Simulation summary

ScZrC [F$\bar{4}$3m] | DFT-r2SCAN | formation energy from the elements: -0.65 eV atom⁻¹
BiMg$_2$VO$_6$ [Pnma] | DFT-r2SCAN | mass per unit volume: 5.09 g/cc | energy relative to competing phases: 4 meV per atom | cohesion energy: 5.22 eV atom⁻¹ [experiment: BiMg2VO6 (Cmcm): density 5.093 g/cm³ (single crystal, calculated from X-ray cell, single-crystal X-ray diffraction)]
CoGe [P6$_3$/mcm], non-spin-polarized | DFT-r2SCAN | mass per unit volume: 8.10 g/cc | cohesion energy: 4.37 eV atom⁻¹ | total density of states (TDOS) at E$_F$: 0.342 per eV per atom [experiment: CoGe (Ni3Sn4 type, C2/m): density 8.24 g/cm³ (pycnometric)]
Ag$_{14}$Sb$_{12}$O$_{37}$ [R3] | DFT-r2SCAN | V/N: 13.4 Å³/atom
Cd$_2$Al$_6$Te$_{11}$ [P2$_1$] | r2SCAN+rVV10 | shear modulus μ: 17 GPa | E: 43 GPa
In$_8$Ga$_3$N$_{11}$ [P2$_1$] | DD-RSH-CAM with spin-orbit coupling | calculated E$_g$: 1.22 eV
Ga₂ThI₆ [P2₁/c, #14] | r2SCAN+rVV10 | mass per unit volume: 5.17 g/cc | energy relative to competing phases: 36 meV per atom | cohesion energy: 3.23 eV atom⁻¹
YBi$_3$O$_9$ [P$\bar{3}$1m] | r2SCAN+rVV10 | magnetic moment: 0.00 μB/atom
Pb$_2$HfO$_6$ [P2/c] | DFT-r2SCAN | shear modulus μ: 60 GPa | E: 158 GPa
monoclinic LaNbO$_4$ | DFT-PBEsol | magnetic moment: 0.00 μB/atom
Cs$_2$TeO$_4$ [Pnma] | DFT-HSE06 | calculated E$_g$ (direct): 4.98 eV | calculated energy gap including spin-orbit interaction: 4.99 eV
BaPtGe [P$\bar{6}$m2] | DFT-r2SCAN | shear modulus μ: 18.9 GPa | E: 51.9 GPa